Computed values

We ran detailed balance with unit sticking on rev-vdW-DF2 on TaCl3 adsorbed on Al-terminated Al3Ta(110) (remark: this method missed its lab check on binding energies) and found that its log10 of the thermal desorption rate constant k$_{des}$ in s⁻¹ at 200 °C is -24.5, its log10 of the thermal desorption rate constant k$_{des}$ in s⁻¹ at 300 °C is -17.3 and its log10 of the thermal desorption rate constant k$_{des}$ in s⁻¹ at 400 °C is -12.3. When Sr_i in CDO (SiCOH), CH3/Si = 2/3 (charge 0, mean over cells' lowest sites) is calculated with PBEsol on r2SCAN geometries (remark: not checked against measurements; the glass is a bond-switching model), the solution energy referenced to bulk Sr is -0.12 eV and the solution energy with a gas-phase Sr atom as reference is -1.93 eV. We ran rev-vdW-DF2 on NH$_2$ on bare θ-TaN(0001) with an Ta outermost layer (coverage 1.12 per nm², reacted: split into NH (on Ta) and H (on Ta), 1 N-H bond opened) (remark: the same calculation in r2SCAN+rVV10 missed its lab check; the surface is metastable, as it has a lower form; other products may be lower) and found that its reactive adsorption energy from the gas (negative if exothermic) is -6.38 eV. When the reaction HF(g) → HF(surface, split or whole) on HF-exposed β-Si$_3$N$_4$(0001) with 6.0 NH$_2$/nm² and 6.0 NH/nm², after 4.0 HF/nm² had adsorbed (1.50 nm² cell) is calculated with r2SCAN+rVV10 (remark: not checked against measurements), the mean energy of reaction for building up this coverage from zero is -1.25 eV and the mean reaction energy between 2.7 nm⁻² and this coverage is -1.32 eV. When a nitrogen antisite on the gallium site (NGa) in wurtzite gallium mononitride [P6$_3$mc] (charge +3, spin 1/2, about Cs symmetry, nucleus: Ga with 4 N at 1.93 to 1.95 Å, 1.95 Å from the atom with the most spin) is calculated with HSE06 hybrid DFT (remark: the isotropic part lacks core polarization), the gallium-69 hyperfine parameter along the principal axis of weakest coupling is -88.0 MHz, the ⁶⁹Ga A-tensor eigenvalue of intermediate magnitude is -96.6 MHz and the largest-magnitude principal value of the ⁶⁹Ga hyperfine tensor is -101 MHz. We ran r2SCAN meta-GGA on Co at the Σ9 (114)[1$\bar{1}$0] symmetric tilt boundary in body-centred cubic W (substituting for W, 1.17 solute atoms per nm²) and found that its minimum Co-W distance is 2.48 angstrom, its net atomic charge of the Co solute from Bader analysis is -0.59 e and its expansion normal to the boundary relative to the clean boundary is -0.10 angstrom. When the Σ77 (645)[11-2] symmetric tilt grain boundary in CsCl-type RhAl is calculated with r2SCAN meta-GGA (remark: not checked against measurements), the work of separation is 3.12 J m⁻². When arsenic on the hafnium site (AsHf) in monoclinic hafnium(IV) oxide [P2$_1$/c] (charge -2, spin 1/2, about C1 symmetry, nucleus: As with 2 O at 1.85 to 1.86 Å, part of the defect and with the most spin) is calculated with HSE06 hybrid DFT (remark: this charge is never the stable one), the ⁷⁵As nuclear quadrupole coupling constant is -274 MHz, the nuclear quadrupole coupling asymmetry η is 0.30, the site spin magnetisation (Voronoi-cell integration) is 0.618 electrons, the s-orbital spin population in the atom's PAW sphere is 0.002 electrons, the p-orbital spin population in the atom's PAW sphere is 0.383 electrons and the d-projected spin magnetization within the atom's PAW sphere is 0.008 electrons.